First-principles data

HSE06 hybrid DFT gives dititanium carbide (R-3m) an average DOS within approximately ±0.2 eV of the Fermi level of 0.511 states/eV per atom and an avg. Fermi velocity vF of 3.804 10⁵ m/s.
WC predicts that LaPtCu4 (F-43m) has an average DOS within approximately ±0.2 eV of the Fermi level of 0.517 states/eV per atom.